First-principles data

[hybrid DFT (HSE06)] Rb₁₅Sc₇Ir₈O₃₀ [#12]: calculated minimum direct energy gap = 3.34 eV, calculated band gap with SOC = 3.31 eV, mass per unit volume = 7.09 g/cc, ΔE vs. competing phases = 81 meV/atom
[r²SCAN+rVV10] GaRhSe₃ [#160]: mass per unit volume = 6.24 g/cc, ΔE vs. competing phases = 24 meV/atom, cohesive energy = 3.98 eV/atom
[DFT (r2SCAN)] MgNi₁₀Pt₁₇Ag₈ [#164] (remark: the magnetic order is undecided): maximum magnetic moment on an individual atom = 1.11 Bohr magnetons, saturation magnetic polarisation Js = 0.00 T, absolute value of the spin polarization at EF = 0.00 %, energy by which FM order is favored over the best competing order = -3.1 meV per magnetic atom
[r²SCAN+U] BaLa2MnO5 [I4/mcm]: shear modulus of elasticity = 52 GPa, Young's modulus = 135 GPa
[DFT (r2SCAN)] Tl₂WO₆ [#41], (010) facet: surface energy per unit area = 0.8 J/m2
[DFT (r2SCAN)] Ca₂Sn₃GeP₄ [#166]: mass per unit volume = 4.42 g/cc, ΔE vs. competing phases = 29 meV/atom, cohesive energy = 3.70 eV/atom
[hybrid DFT (HSE06)] YSb₅O₁₄ [#4]: calculated band gap = 2.6 eV
[hybrid DFT (HSE06)] delafossite CuAlO2 [R-3m]: net magnetic moment μ = 0.0 Bohr magnetons per atom